Calculated properties

r2SCAN run on ZrC (Fm-3m), Si on Zr's site finished: Bader charge of Si = 2.41 e, magnetic moment of Si = 0 μB, relaxation volume = -3.0 Å³, shortest Si-C distance = 1.94 Å
HSE06 on r2SCAN geometries run on amorphous In-Ga-Zn oxide (In:Ga:Zn = 1:4:1), O atom (bonded to 1 In and 2 Ga; 3.06 Å from the defect) at an O vacancy holding two H (charge 0; as two H on metals; the missing O was bonded to 2 Ga and 1 Zn; nearest metals Ga at 1.8 Å, Ga at 2.4 Å, Zn at 2.6 Å, Ga at 3.0 Å and Ga at 3.6 Å) (remark: such values missed their lab check; a learned potential made the glass; includes a lasting rearrangement of the glass) finished: quadrupole coupling C_Q of ¹⁷O = 5.13 MHz
r2SCAN with a full core hole run on amorphous In-Ga-Zn-O (In:Ga:Zn = 1:1:4), O atom (of a hydroxyl; neighbours Zn at 1.99 Å (which has 4 O), Ga at 2.01 Å (4 O), Zn at 2.25 Å (4 O); H at 0.992 Å; 0.99 Å from the defect) at interstitial H (charge +1; as a hydroxyl; nearest metals Zn at 2.4 Å, Ga at 2.4 Å, Zn at 2.6 Å, In at 2.7 Å and Ga at 3.3 Å), broadening = 1 eV, energy calibrated to expt. ZnO peak (remark: such values missed their lab check; a learned potential made the glass; includes a lasting rearrangement of the glass) finished: onset of the O K-edge absorption (where the cross-section reaches 0.25 Mb) = 533.91 eV, centroid of the O K-edge absorption (over 528 to 548 eV) = 539.42 eV, peak energy of the O K-edge absorption (the only peak) = 538.3 eV
r2SCAN run on HfSiO4 (I41/amd), Si on Hf's site next to Si on Hf's site, in its lowest form at each charge (remark: not checked against measurements) finished: lowest principal value of the elastic dipole (positive if it expands the crystal) (charge -2, Fermi level at the valence band top) = 13.5 eV, middle principal value of the elastic dipole (positive if it expands the crystal) (charge -2, Fermi level at the valence band top) = 14.9 eV, highest principal value of the elastic dipole (positive if it expands the crystal) (charge -2, Fermi level at the valence band top) = 24.8 eV